Computed values

| formula | space group | method | calculated E_g [eV] |
|---|---|---|---|
| ordered ZnSe0.5S0.5 | P-4m2, #115 | HSE06 | 2.7 |
| Al1 F4 Na1 | Pnc2, #30 | HSE06 | 9.2 |
| Bi1 Ga1 O3 | Pcca, #54 | HSE06 | 3.1 |
| Ac1 K1 O6 Zr2 | Cm, #8 | HSE06 | 5.1 |
| Bi1 Br2 Cl1 | Pnma, #62 | HSE06 | 3.6 |
| Li1 P2 Sb1 Se6 | R-3, #148 | evGW0 | 2.4 |
| Mo1 O4 Sn1 | I4_1/a, #88 | HSE06 | 2.4 |
| K1 Na1 O3 Te1 | R3c, #161 | DD-RSH-CAM with spin-orbit coupling | 6.7 |
| C1 N2 Nb1 Zr2 | P3m1, #156 | PBEsol | 0.0 |
| two-layer pseudowollastonite (CaSiO3) | - | HSE06 | 6.5 |
| Ba1 Mg1 Sn1 | P4/nmm, #129 | r2SCAN | 0.0 |
| SrSiF6 | R-3 | HSE06 | 9.9 |
| Cs1 S6 Th2 | Immm, #71 | r2SCAN+rVV10 | 0.0 |
| C1 I1 Mg1 Y1 | P-3m1, #164 | HSE06+D3 | 2.1 |
| As1 I1 Te1 | P2_1/m, #11 | HSE06 | 1.3 |
| ordered GaPSe0.75S3.25 | P1, #1 | evGW0 | 3.9 |
| SrMgBe2H8 | P-3 | r2SCAN+rVV10 | 4.7 |
| ordered Hg0.5Cd0.5V2O6 | P-1, #2 | HSE06 | 3.2 |
| As1 Bi1 O3 | P2_1/m, #11 | r2SCAN | 2.7 |
| LaSiH | Cmcm | r2SCAN+rVV10 | 0.0 |
| Tl2 Y1 | P6/mmm, #191 | r2SCAN | 0.0 |
| Ag1 S1 Tl1 | Pnma, #62 | HSE06+D3 | 1.2 |
| F6 O11 Tc4 | P-1, #2 | r2SCAN | 2.2 |
| Ca1 F4 Pb1 | I4_1/amd, #141 | HSE06 | 6.1 |